Calculated properties

Calculations on S at the Σ5 (210)[001] symmetric tilt grain boundary in fcc Ir (one solute atom per 0.83 nm²) with RPBE (remark: the same calculation in r2SCAN missed its lab check) yield a solute binding energy at the most stable site relative to a substitutional site in bulk Ir, negative if bound of -1.79 eV.